{"formula": "ScY₂AlO₆", "sg": "Cm, no. 8", "xc": "GGA-PBE", "average distance from the Y site to its 4 nearest neighbors [angstrom]": 2.247}
{"formula": "Y₂AlBN₄", "sg": "Pm, no. 6", "xc": "GGA-PBEsol", "average distance from the Y site to its 4 nearest neighbors [angstrom]": 2.389}
{"formula": "Ga₂YBN₄", "sg": "Pm, no. 6", "xc": "GGA-PBEsol", "average distance from the Y site to its 4 nearest neighbors [angstrom]": 2.172}
{"formula": "Y₃Ga₂Al₃N₈", "sg": "Pm, no. 6", "xc": "r²SCAN", "average distance from the Y site to its 4 nearest neighbors [angstrom]": 2.226}
{"formula": "In₂YAlN₄", "sg": "Pm, no. 6", "xc": "GGA-PBEsol", "average distance from the Y site to its 4 nearest neighbors [angstrom]": 2.244}